Computed values

Task: estimate the hybrid DFT (HSE06) result for ZrTiS4 (P-3m1) (+1.8% shear strain between [0001] and [1-100]) (remark: doubtful: the step to a band edge, which was taken from another method's bands, may not hold here).
Answer: calculated energy band gap 0.8 eV